Computed values

- In₃Ga₂N₂As₃ (Cm): GGA-PBEsol volume 20.2 Å³ per atom